Computed values

Q: What does r²SCAN+rVV10 give for C20H26Cl6N6O4Pu (space group P-1)?
A: The me* (DOS) is 31 mₑ, the NC (300 K) is 4.3e+21 cm⁻³, the CB1–CB2 separation is 0.00 eV, the mdh* is 23 mₑ, the valence-band effective DOS at room temperature is 2.8e+21 cm⁻³ and the energy offset between the first and second valence bands is 1.11 eV.

Task: estimate the r2SCAN meta-GGA result for Cs2BaNpO5 (space group Immm).
Answer: me* (DOS) 6.2 mₑ, NC (300 K) 3.9e+20 cm⁻³, energy offset of the next same-spin conduction band 0.01 eV, mdh* 26 mₑ, valence-band effective DOS at room temperature 3.3e+21 cm⁻³ and spacing between the uppermost valence band and the next one of like spin 0.59 eV

Q: What does r2SCAN meta-GGA give for Ba2SrTi3O9 (space group Cmm2)?
A: The me* (DOS) is 1.3 mₑ, the NC (300 K) is 3.5e+19 cm⁻³, the CB1–CB2 separation is 0.28 eV, the hole effective mass mp* is 1.5 mₑ, the mdh* is 3.0 mₑ and the valence-band effective DOS at room temperature is 1.3e+20 cm⁻³.

Q: What does r²SCAN+rVV10 give for Cs4CaCd3Br12 (space group Im-3m)?
A: The me* (DOS) is 0.28 mₑ, the NC (300 K) is 3.8e+18 cm⁻³, the CB1–CB2 separation is 2.80 eV, the hole effective mass mp* is 1.6 mₑ, the mdh* is 1.8 mₑ and the valence-band effective DOS at room temperature is 6e+19 cm⁻³.

Task: estimate the r2SCAN meta-GGA result for YInTeO6 (space group P-31c).
Answer: me* (DOS) 0.42 mₑ, NC (300 K) 6.8e+18 cm⁻³, CB1–CB2 separation 1.15 eV, hole effective mass mp* 7.6 mₑ, mdh* 14 mₑ and valence-band effective DOS at room temperature 1.3e+21 cm⁻³

Task: estimate the r2SCAN meta-GGA result for ZnPtIrO6 (space group P-31c).
Answer: me* (DOS) 8.3 mₑ, NC (300 K) 6e+20 cm⁻³, energy offset of the next same-spin conduction band 0.00 eV, hole effective mass mp* 4.4 mₑ, mdh* 7.3 mₑ and valence-band effective DOS at room temperature 5e+20 cm⁻³

Q: What does r2SCAN meta-GGA give for LaCuSnS3 (space group P21/m)?
A: The me* (DOS) is 1.0 mₑ, the NC (300 K) is 2.5e+19 cm⁻³, the CB1–CB2 separation is 0.24 eV, the hole effective mass mp* is 1.8 mₑ, the mdh* is 4.7 mₑ and the valence-band effective DOS at room temperature is 2.6e+20 cm⁻³.

Task: estimate the r²SCAN+rVV10 result for SiH2ClF (space group Cmc21).
Answer: me* (DOS) 1.1 mₑ, NC (300 K) 2.7e+19 cm⁻³, CB1–CB2 separation 0.00 eV, hole effective mass mp* 1.9 mₑ, mdh* 2.5 mₑ and valence-band effective DOS at room temperature 9.8e+19 cm⁻³

Task: estimate the r2SCAN meta-GGA result for K4BiPu3O12 (space group I4/mmm).
Answer: me* (DOS) 1.3 mₑ, NC (300 K) 3.5e+19 cm⁻³, energy offset of the next same-spin conduction band 0.00 eV, spin splitting between the conduction band edges 0.22 eV, hole effective mass mp* 4.2 mₑ and mdh* 4.9 mₑ

Task: estimate the r2SCAN meta-GGA result for Cu2C2N3H2Br2 (space group C2/c).
Answer: me* (DOS) 14 mₑ, NC (300 K) 1.3e+21 cm⁻³, energy offset of the next same-spin conduction band 0.00 eV, hole effective mass mp* 10 mₑ, mdh* 11 mₑ and valence-band effective DOS at room temperature 9.7e+20 cm⁻³

Q: What does r2SCAN meta-GGA give for Ag2Ta4O11 (space group R-3c)?
A: The me* (DOS) is 0.53 mₑ, the NC (300 K) is 9.8e+18 cm⁻³, the CB1–CB2 separation is 0.39 eV, the hole effective mass mp* is 4.3 mₑ, the mdh* is 9.1 mₑ and the valence-band effective DOS at room temperature is 6.9e+20 cm⁻³.

Q: What does r2SCAN meta-GGA give for LiMoO2(AsO4) (space group P21)?
A: The me* (DOS) is 2.5 mₑ, the NC (300 K) is 9.8e+19 cm⁻³, the CB1–CB2 separation is 0.15 eV, the hole effective mass mp* is 2.6 mₑ, the mdh* is 4.0 mₑ and the valence-band effective DOS at room temperature is 2e+20 cm⁻³.

Q: What does r²SCAN+rVV10 give for C11H16N4O2S (space group P-1)?
A: The me* (DOS) is 10 mₑ, the NC (300 K) is 8.4e+20 cm⁻³, the CB1–CB2 separation is 0.27 eV, the hole effective mass mp* is 7.9 mₑ, the mdh* is 6.0 mₑ and the valence-band effective DOS at room temperature is 3.7e+20 cm⁻³.

Task: estimate the r2SCAN meta-GGA result for K2PbO2 (potassium plumbite) (space group P-1).
Answer: me* (DOS) 0.92 mₑ, NC (300 K) 2.2e+19 cm⁻³, CB1–CB2 separation 0.55 eV, hole effective mass mp* 3.8 mₑ, mdh* 5.0 mₑ and valence-band effective DOS at room temperature 2.8e+20 cm⁻³

Task: estimate the r²SCAN+U result for SrLaMo2O8 (space group I-4).
Answer: me* (DOS) 5.7 mₑ, NC (300 K) 3.4e+20 cm⁻³, energy offset of the next same-spin conduction band 0.01 eV, mdh* 20 mₑ, valence-band effective DOS at room temperature 2.2e+21 cm⁻³ and spacing between the uppermost valence band and the next one of like spin 2.63 eV

Task: estimate the r2SCAN meta-GGA result for Ca2SnO4 (calcium orthostannate) (space group Pccn).
Answer: me* (DOS) 0.43 mₑ, NC (300 K) 7.1e+18 cm⁻³, CB1–CB2 separation 0.54 eV, hole effective mass mp* 4.9 mₑ, mdh* 13 mₑ and valence-band effective DOS at room temperature 1.2e+21 cm⁻³